Computed values

r²SCAN predicts that Ge$_2$LiN$_3$ [Cmc2$_1$] has a mean Bader charge (Li) of 0.88 e, a mean Bader charge (Ge) of 2.11 e and a mean Bader charge (N) of -1.70 e.